Calculations on PbThI6 (space group #163) with r2SCAN+rVV10 yield an electric field gradient Vzz at Pb of 0.81 ×10²¹ V/m², a Pb quadrupolar asymmetry parameter ηQ of 0.00, an electric field gradient Vzz at Th of 0.173 ×10²¹ V/m², a Th quadrupolar asymmetry parameter ηQ of 0.00, a magnitude of the Th quadrupole coupling constant of 13.0 MHz and a frequency of the uppermost Th NQR line of 3.90 MHz.

Calculations on Ti6O2N (space group Pnnm) with DFT (r2SCAN) yield an electric field gradient Vzz at O of -0.55 ×10²¹ V/m², an O quadrupolar asymmetry parameter ηQ of 0.30, a magnitude of the O quadrupole coupling constant of 0.341 MHz, a frequency of the uppermost O NQR line of 0.101 MHz, an electric field gradient Vzz at N of 0.33 ×10²¹ V/m² and a N quadrupolar asymmetry parameter ηQ of 0.89.

With DFT (r2SCAN), we obtain for PbHf3O8 (space group P2) an electric field gradient Vzz at Pb of 8.75 ×10²¹ V/m² and a Pb quadrupolar asymmetry parameter ηQ of 0.55.

Calculations on CaCu2Zn3 (space group #191) with DFT (r2SCAN) yield an electric field gradient Vzz at Ca of 2.22 ×10²¹ V/m², a Ca quadrupolar asymmetry parameter ηQ of 0.00, a magnitude of the Ca quadrupole coupling constant of 2.19 MHz, a frequency of the uppermost Ca NQR line of 0.470 MHz, an electric field gradient Vzz at Cu of -1.18 ×10²¹ V/m² and a Cu quadrupolar asymmetry parameter ηQ of 0.00.